{"compound": "aluminum nitride", "system": "Ca_Al-Mg_Al pair, charge 0, spin 1, about Cs symmetry, nucleus: Al with 4 N at 1.86 to 1.94 Å, 1.94 Å from the atom with the most spin", "method": "hybrid DFT (HSE06)", "remark": "the ground state is unsure", "quadrupole coupling constant C_Q(²⁷Al) [MHz]": 8.95, "asymmetry parameter of the electric-field-gradient (EFG) tensor": 0.22, "integrated spin magnetization in the atom's Voronoi volume [electrons]": -0.001, "s-projected spin magnetization within the atom's PAW sphere [electrons]": -0.002, "p contribution to the site's PAW-sphere spin magnetisation [electrons]": -0.005, "d-projected spin magnetization within the atom's PAW sphere [electrons]": 0.003}
{"compound": "alpha-aluminum oxide", "system": "F_O-Zr_Al pair, charge -1, spin 1/2, about C1 symmetry, nucleus: Al with 5 O at 1.81 to 2.06 Å, 2.67 Å from the atom with the most spin", "method": "DD-PBE0 on HSE06 geometries", "quadrupole coupling constant C_Q(²⁷Al) [MHz]": -9.81, "integrated spin magnetization in the atom's Voronoi volume [electrons]": 0.070}